DFT results

Q: What does GGA-PBEsol give for Y₂ScZr₃N₆ (yttrium scandium zirconium nitride) (space group C2/m)?
A: The density of states within about 0.4 eV of the Fermi energy is 0.248 states/eV per atom, the isotropic shear modulus μ (Hill approximation) is 159.9 GPa, the E_VRH is 387.7 GPa, the polycrystalline Poisson's ratio ν (Hill average) is 0.212, the polycrystalline longitudinal sound velocity is 8.225 km/s and the transverse wave speed c_T in a polycrystalline solid is 4.972 km/s.